Simulation summary

Compound & System & Functional & Remark & Stable charge with the Fermi level at the VBM of 4H-SiC [e] & Stable charge with the Fermi level at the CBM of 4H-SiC [e] \\
\hline
near-interface V_O for SiO2 on the polar c-plane faces of 4H-SiC & 1.7 Å into amorphous SiO2 from interface 2 (C face, (000-1), of 4H-SiC), site bonded to 2 Si & HISS & one site in one model; shallow levels aren't counted & 2 & -1 \\